At the PBE level, Ca2TiSnO6 (space group #160) (on the lattice of Pb2TiSnO6) (remark: doubtful) shows a mean distance from the Ca site to its 3 nearest neighbours of 2.426 Å.